DFT results

- MnSc2O (R3m, no. 160): r2SCAN+SOC net magnetization 0.6 Bohr magnetons per atom
- Mn3CrAl2B4 (Cm, no. 8): LDA net magnetization 0.0 Bohr magnetons per atom
- TaCo2Al2 (Fmmm, no. 69): rev-vdW-DF2 net magnetization 0.5 Bohr magnetons per atom
- IrAsO4 (I4_1md, no. 109): r2SCAN+rVV10 net magnetization 0.0 Bohr magnetons per atom
- ScTiMn4 (F-43m, no. 216): PBEsol+SOC (remark: doubtful) net magnetization 0.6 Bohr magnetons per atom
- Ru3PtNi2 (P3m1, no. 156): HSE06 (remark: doubtful: the cell isn't fully relaxed) net magnetization 0.4 Bohr magnetons per atom
- Co10TiAl (Imm2): GAM (remark: doubtful) net magnetization 1.2 Bohr magnetons per atom
- CaFeOS (Cmc2_1, no. 36), same cell size and shape as CaCoOS: HSE06 net magnetization 0.0 Bohr magnetons per atom
- TiAgCu (I4mm): HSE06 net magnetization 0.2 Bohr magnetons per atom
- NiAg3 (C2/m): r2SCAN net magnetization 0.1 Bohr magnetons per atom
- Mg2YCo2 (I4/mmm, no. 139): MS0 net magnetization 0.6 Bohr magnetons per atom
- Sc6CuP2 (P-62m): PBEsol net magnetization 0.1 Bohr magnetons per atom
- Co2MnAl (P4/mmm, no. 123): LDA (VWN) net magnetization 1.0 Bohr magnetons per atom [measured: Co2MnAl (Fm-3m): saturation moment per atom 1 μB]
- CoNiTe2O2 (P4mm, no. 99), biaxially strained by +1.2% in the (001) plane: PBEsol net magnetization 0.1 Bohr magnetons per atom
- Fe3Al2Ge (P-3m1), on the lattice of Fe3Al2Si: r2SCAN+SOC net magnetization 0.2 Bohr magnetons per atom
- Ni2As2O7 (C2/m, no. 12), at p = 15 GPa: PBEsol net magnetization 0.4 Bohr magnetons per atom
- LaIrBiO6 (P312, no. 149): r2SCAN net magnetization 0.1 Bohr magnetons per atom
- MnRhCoSi (F-43m, no. 216): PBEsol+SOC net magnetization 1.2 Bohr magnetons per atom
- Ni3AgN (Pm-3m, no. 221), (001) in-plane biaxial strain of +3%, no out-of-plane cell relaxation: TM net magnetization 0.2 Bohr magnetons per atom
- α-oxygen (O), at p = 4.5 GPa: r2SCAN+D3(BJ)+SOC net magnetization 1.0 Bohr magnetons per atom
- CuC2N2S2 (P-1, no. 2): r2SCAN+D4 (remark: not the ground state) net magnetization 0.1 Bohr magnetons per atom
- CuF3 (C2/m, no. 12), (001) in-plane biaxial strain of -2.4%, no out-of-plane cell relaxation: r2SCAN+D3(BJ) net magnetization 0.5 Bohr magnetons per atom
- Co3Ag2Cu3 (P3m1): HSE06 net magnetization 0.7 Bohr magnetons per atom
- Mg5NiO6 (C2/m, no. 12): PBEsol net magnetization 0.2 Bohr magnetons per atom